monoclinic NaSbS2 [C2/c], holes | r2SCAN+SOC | highest power factor over relaxation time (300 K): 3.4 ×10¹⁰ W/(m K² s) | highest power factor over relaxation time (600 K): 13 ×10¹⁰ W/(m K² s) | highest power factor over relaxation time (900 K): 24 ×10¹⁰ W/(m K² s)
α-UOF$_{4}$, CB electrons | r2SCAN+SOC (remark: The electrons are so heavy that they may hop rather than move in bands, which the calculation assumes) | highest power factor over relaxation time (300 K): 1.9 ×10¹⁰ W/(m K² s) | highest power factor over relaxation time (600 K): 1.8 ×10¹⁰ W/(m K² s) | highest power factor over relaxation time (900 K): 1.7 ×10¹⁰ W/(m K² s)
MoSeS [No. 164], CB electrons | r2SCAN+SOC (remark: The undoped crystal's own electrons and holes change the coefficient by 10 μV/K or more up to 10¹⁹ per cm³ at 900 K, and the second set's often at heavier doping and lower temperature too. Those values hang on the gap, and on giving electrons and holes the same relaxation time. r2SCAN usually makes a gap too narrow. HSE06 gives these bands a gap of 1.26 eV) | highest power factor over relaxation time (300 K): 25 ×10¹⁰ W/(m K² s) | highest power factor over relaxation time (600 K): 62 ×10¹⁰ W/(m K² s) | highest power factor over relaxation time (900 K): 86 ×10¹⁰ W/(m K² s)
SnTe [R3m], electrons | HSE06+SOC | highest power factor over relaxation time (with a coefficient of at least 100 microvolt per K, 300 K): 8.3 ×10¹⁰ W/(m K² s) | highest power factor over relaxation time (with a coefficient of at least 100 microvolt per K, 600 K): 99 ×10¹⁰ W/(m K² s)